First-principles data

PBE run on LiNi₂P in P3̄c1, No. 165 finished: volume = 11.0 Å³/atom
rigid-ion Morse (force field) run on SnGe2SiO8 in Cmmm, -1% uniaxial strain along [100] finished: volume = 9.7 Å³/atom
PBEsol+U run on ordered PbHf₀.₅Ti₀.₅S₃ in Pmm2, No. 25 (remark: doubtful: it relaxed to a cell whose proportions differ from the given one's by over 8%) finished: mean electron effective mass = 0.43 m_e
PBEsol run on BiIn₂Sb in R3m, No. 160 finished: volume = 36.3 Å³/atom
PBEsol run on Ca₂GaO₆Os in Fm3̄m, No. 225 (remark: not the ground state) finished: bulk modulus = 178 GPa
PET-OMat-S (machine-learned potential) run on RuS₂SeTi₂ in C2, No. 5 finished: highest zone-centre vibration of the computed cell = 344.0 cm⁻¹
r2SCAN run on Al₃B₅N₈ in Pmm2, No. 25, at 2 GPa finished: calculated band gap = 3.34 eV
PBE run on BiSbTe₃ in Cc, No. 9, at 0.5 GPa finished: lattice constant a = 11.52 Å, lattice constant b = 8.091 Å, lattice constant c = 7.806 Å, density = 6.835 g/cm³, mean distance to the nearest neighbour = 2.942 Å, shortest distance from Bi to its first shell of neighbours = 3.013 Å
PET-OMat-S (machine-learned potential) run on Al₄CuRu in I422, No. 97 finished: volume = 15.7 Å³/atom
MACE-MPA-0 (machine-learned potential) run on O₃SbTi in R3m, No. 160 finished: shear modulus (Hill average) = 34.57 GPa, Young's modulus (Hill average) = 92.51 GPa, elastic constant C11 = 163.3 GPa, elastic constant C12 = 92.94 GPa, elastic constant C13 = 57.32 GPa, elastic constant C33 = 131.1 GPa
PET-OMat-S+D3(BJ) (machine-learned potential) run on AlB₅N₆ in P3m1, No. 156, uniaxially strained by +2% along [11̄00] finished: volume = 6.7 Å³/atom
PBE run on HgMn₂Sn₂ in Cmce, No. 64 finished: volume = 19.4 Å³/atom
PBEsol run on PdSi in Pmmn, No. 59, in the NiSi lattice finished: density of states within about 0.2 eV of the Fermi level = 0.218 states/eV per atom, mean Fermi velocity = 6.848 10⁵ m/s
PBEsol run on CrN₃Zr₂ in I4/mmm, No. 139 finished: net magnetic moment = 0.45 μB/atom
LDA run on Sn in Imma finished: density of states within about 0.4 eV of the Fermi level = 0.521 states/eV per atom
LDA run on α-C₂SiTi₃ finished: density of states within about 0.4 eV of the Fermi level = 0.316 states/eV per atom